r2SCAN meta-GGA run on MnFeGa12 in Amm2, Al substituting for Ga (next to 1 Fe and 10 Ga), 1 in 24 (remark: doubtful: the cells may differ in a second way, such as a distortion that only some of them made, so their differences needn't come from the stated change) finished: substitution energy E_sub = -0.3 eV
DFT (PBEsol) run on Mn2Bi3, (0001)-oriented film, thickness ≈ 9 Å, Re substituted for the outermost Mn finished: calculated energy gap = 0.0 eV
DFT (PBEsol) run on Heusler ScCu2Ga in Fm-3m, (110) surface, 8.6 Å film finished: average DOS within approximately ±0.2 eV of the Fermi level = 0.546 states/eV per atom
DFT (PBEsol) run on Ca4Pt3 (10-11) in R-3m, rhombohedral, 8.3 Å thick layer finished: WF = 2.5 eV
DFT (PBEsol) run on germanium diselenide (GeSe2) in I-42d, tetragonal, substitutional molybdenum on the germanium site, substituted fraction x = 1/10 finished: substitution energy E_sub = 0.8 eV
r2SCAN meta-GGA run on Ti13Ni2 in P-1, (010) surface, 12.8 Å film finished: calculated energy gap = 0.0 eV
HSE06 hybrid DFT run on TiAu2 in I4/mmm, (101) surface, 15.8 Å film finished: average DOS within approximately ±0.2 eV of the Fermi level = 0.256 states/eV per atom, spin polarization near the Fermi level = 11.27 %, largest local spin magnetic moment μ_spin = 1.172 Bohr magnetons
DFT (PBEsol) run on Co3PtNi2Cu2Al8 in I4mm, tetragonal finished: average DOS within approximately ±0.4 eV of the Fermi level = 0.381 states/eV per atom, spin polarization near the Fermi level = 7.67 %, largest local spin magnetic moment μ_spin = 0.607 Bohr magnetons, excess enthalpy over a mechanical mixture of P4mm Co2NiCuAl4 and P4mm Pt2NiCuAl4 = 1.502 meV/atom